Calculated properties

SnVZr(110) slab (No. 139) by r2SCAN => E_surf 1.48 J m-2
Cu2BaGeTe4 (No. 40) by the study of doping limits (r2SCAN+rVV10, against HSE06's band edges) => p-type Fermi-level pinning energy above the valence-band maximum 0.26 eV, n-type dopability limit below the conduction-band minimum (CBM) -0.19 eV
Tb4Sb3Te (No. 221) by r2SCAN+rVV10 => cell volume per atom 29.4 A^3/atom
Ag5IrSc6 (No. 65) by r2SCAN => net magnetic moment μ 0.00 μ_B/atom
Bi2Sr5O2(102) slab (No. 123) by r2SCAN => E_surf 0.67 J m-2
arsenopyrite-type FeAsTe(010) slab, nonmagnetic calculation by r2SCAN+rVV10 => E_surf 1.32 J m-2
Ra4SnSiS8 (Pmc21) by r2SCAN+rVV10 => formation energy from the elements -1.75 eV atom⁻¹
Y6Ni2Hg (Immm) by r2SCAN => cell volume per atom 25.2 A^3/atom
Ni5B2 (No. 15) by PBEsol => cell volume per atom 9.0 A^3/atom
In2SbTe (P4/mmm) by r2SCAN+rVV10 => mass density 6.98 g cm⁻³, formation energy with respect to competing phases 67 meV per atom, cohesive energy 2.90 eV atom⁻¹, N(EF) 0.30 per eV per atom
SnMg2S4 (No. 62) by r2SCAN => cell volume per atom 21.9 A^3/atom
CdAg2SiTe3Se(010) slab (No. 8) by the study of adsorption in HSE06+D4 (starting from r2SCAN+rVV10's structures) => CO adsorption energy (HSE06+D4) -0.42 eV
Sc3As2 (No. 62) by r2SCAN => mass density 4.60 g cm⁻³, formation energy with respect to competing phases 9 meV per atom, cohesive energy 4.87 eV atom⁻¹, N(EF) 0.64 per eV per atom
GaMn5(011) slab (No. 12) by r2SCAN => E_surf 1.60 J m-2
Ir2LaSi2(001) slab (No. 139) by PBEsol => E_surf 1.51 J m-2
V2HfO6(110) slab (No. 60), on: cation by r2SCAN+U => adsorption energy of CO at a cation site -0.73 eV, adsorption energy of H2O at a cation site -1.41 eV, cation-site adsorption energy of CO relative to that of H2O 0.69 eV
Ga24RhCo11 (No. 139) by r2SCAN (remark: the magnetic order is undecided) => net magnetic moment μ 0.05 μ_B/atom
K2Rb2OCl2 (No. 139) by r2SCAN+rVV10 => formation energy from the elements -1.80 eV atom⁻¹
Nb2CaO4(010) slab (No. 57) by band alignment (HSE06, as a correction to r2SCAN+rVV10) => height of the HSE06 conduction band edge above the water reduction level at pH 7 4.16 eV, band-edge overpotential for oxygen evolution χ(O₂) at pH 7 (HSE06) -3.29 eV, minimum HSE06 band-edge margin of the lowest-energy surface for straddling the water redox potentials at neutral pH -3.29 eV
Ni3CoSi4 (No. 11) by r2SCAN => average formation energy E_f for a vacancy set 1.58 eV
CdMg5O6 (No. 12) by r2SCAN => formation energy from the elements -2.63 eV atom⁻¹
Pt3Si (C2/m) by r2SCAN => mass density 17.10 g cm⁻³, formation energy with respect to competing phases 72 meV per atom, cohesive energy 5.96 eV atom⁻¹, N(EF) 0.16 per eV per atom [experiment: density 17.56 g/cm³ (α, low-temperature, GePt3 type)]
Cu3Mo2O10H2(12-1) slab (No. 2) by r2SCAN+U => ionization potential (IP) 7.41 eV
TaCu2AgSe4(101) slab (No. 111) by r2SCAN => E_surf 0.52 J m-2